Simulation summary

We ran MACE-MPA-0+D3(BJ) (machine-learned potential) on InCdRbIBr$_5$ in P1 (remark: doubtful: the cell and its end members may not have kept one structure) and found that its enthalpy of mixing ΔH$_{mix}$ from the P312 end members RbCdInBr$_6$ and RbCdInI$_6$ is -3.032 meV per atom.